OH-terminated α-cristobalite SiO2(101) with 4.9 OH nm⁻² as single silanols, reaction In-O-H* + GaMe3 → In-O-GaMe2* + CH4 (next cycle's ligand exchange; following O-H* + InMe3 → O-InMe2* + CH4 and then O-InMe2* + H2O → O-InMe(OH)* + CH4 and then O-InMe(OH)* + H2O → O-In(OH)2* + CH4; the grafted In is bonded to one O and one OH of the surface), periodic cell with a 1.63 nm² cross section by HSE06-D3(BJ)//r2SCAN+rVV10 with a ωB97M-V cluster correction (remark: r2SCAN+rVV10 missed its lab check on barriers; a barrierless path may exist; a higher saddle may lie on the way; the saddle covers only a later part of the step; the saddle covers only part of the step; the starting surface has a lower form) → reverse barrier (from the adsorbed products) 1.22 eV